Calculated properties

Ba3Ti2O7 (Fmm2), interstitial Ti
functional: r2SCAN with HSE06 band edges
remark: further charges may be stable
unpaired-spin count for q = +4: 0.00
unpaired-spin count for q = +3: 1

Ag2Te2O7(110) slab (Imma), outermost layer O, subsurface 2 O
functional: r²SCAN
E_vac − EF: 5.91 eV